First-principles data

With DFT (PBEsol), we obtain for Ga8P3NAs4 (R3m) an E_form of -0.26 eV/atom.

With optB88-vdW, we obtain for orthorhombic ordered InP0.25Sb0.75 (Pmm2) (remark: doubtful: it includes the strain energy of another functional's geometry) an E_form of -0.09 eV/atom.

Calculations on TiReTe4 (P-6m2) with rev-vdW-DF2 yield an E_form of -0.21 eV/atom.

With DFT (PBEsol), we obtain for trigonal TaSi2C3 (P3m1) (remark: doubtful: it includes the strain energy of another functional's geometry) an E_form of -0.08 eV/atom.

With DFT (LDA), we obtain for CuAlCl4 (Cmmm) an E_form of -1.36 eV/atom.

With DFT (r2SCAN), we obtain for NaLaTi2O6 (P4/mmm) an E_form of -3.38 eV/atom.

Calculations on antiperovskite Li3OF with SevenNet-0 (machine-learned potential) yield an E_form of -2.08 eV/atom.

With vdW-DF-C09, we obtain for monoclinic ScSb3SeTe5 (Pm) an E_form of -0.46 eV/atom.